Calculated properties

Within DFT (r2SCAN), an added carbon atom in amorphous Ta$_4$N$_5$ (one cell, deepest site, nearby atoms: Ta (2.11, 2.19, 2.19, 2.27, 2.27 Å)) (remark: a most stable site has a host atom moved to another place, and a lower one may have been missed; a learned potential made the glass) is found to have a Bader charge on C of -1.77 e, an estimated partial volume per C atom of 9.5 Å3 and a Δr$_{max}$ over all host atoms (found for N) of 2.91 angstrom.

A C atom (in C4H13N2Si; bonded to 3 H and C; one of 2 alike) of the adsorbed product of the step N-SiH2(NEt2)* + NH2 → N-SiH(NH2)(NEt2)* + H (earlier: SiH2(NEt2)2 binds at N-H and loses NEt2 as HNEt2) on β-Si$_3$N$_4$ (0001) with surface densities of 6.0 nm⁻² for NH$_2$ and 6.0 nm⁻² for NH (surface coverage 0.67 nm⁻²) was studied in r2SCAN on r2SCAN+rVV10 geometries (remark: the product may have lower forms), where its Bader charge on C in the ground state equals -0.01 e, its q$_{Bader}$(C) with the core hole (hole charge included) equals -1.11 e, its gain in QTAIM electron population of the adsorbate due to the core hole (exaggerates the charge transfer) equals 0.06 and its range of initial-state C 1s core-level shifts among like atoms (max − min) equals 0.14 eV.

Interstitial C in Mo3Al [Pm-3n] (most stable site, C next to 4 Mo and 2 Al) was studied in DFT (r2SCAN), where its Bader charge on C equals -1.70 e and its Bader atomic volume of carbon equals 10.6 Å3.

Within r2SCAN on r2SCAN+rVV10 geometries, a C atom (in C5H13O2Si; bonded to 2 H and 2 C) of reacted Si(nPr)(OMe)3 (split into C5H13O2Si (on W) and CH3O (on W)) on bare W(110) (coverage 0.67 per nm²) (remark: other products may be lower) is found to have a Bader charge on C in the ground state of 0.05 e.

Within DFT (r2SCAN), a C atom (bonded to 6 Ti at 2.08 to 2.13 Å; 3.0 Å from the defect's centre; 2.0 Å into the electrode from the electrode's outer plane) at interstitial O (4.0 Å into the electrode from the electrode's outer plane) in a stack of Ti$_3$AlC(001)/a-HfO$_2$/Ti$_3$AlC(001) MIM structure (remark: one small model of the interface; the stack's own moments are left out) is found to have a Bader charge on C in the ground state of -2.28 e.

A C atom (in C4H11O3P; bonded to 3 H and C) of reacted BuPO3H2 (bonded to the surface, from which Cl came loose) on Si(100)-(2×1), with one Cl on each dimer atom (coverage 0.42 per nm²) was studied in r2SCAN on r2SCAN+rVV10 geometries (remark: other products may be lower), where its Bader charge on C in the ground state equals -0.03 e, its q$_{Bader}$(C) with the core hole (hole charge included) equals -1.11 e and its gain in QTAIM electron population of the adsorbate due to the core hole (exaggerates the charge transfer) equals 0.06.

C migration by the interstitial mechanism in TaN [P-62m] (at rest C takes a site of N and pushes that atom out, at the highest saddle for diffusion in three dimensions, C next to 1 N) was studied in DFT (r2SCAN), where its Bader charge on C equals -0.73 e and its Bader atomic volume of carbon equals 7.9 Å3.

A C atom (bonded to O and 2 C) of intact adsorbed hexafluoroacetylacetone (enol) on bare GaN(10-10) (coverage 1.01 per nm²) was studied in r2SCAN on r2SCAN+rVV10 geometries (remark: at best metastable, as a reacted form is lower; less sure, as electrons probably drifted into a level that the hole pulls down), where its q$_{Bader}$(C) with the core hole (hole charge included) equals -0.28 e and its gain in QTAIM electron population of the adsorbate due to the core hole (exaggerates the charge transfer) equals 0.43.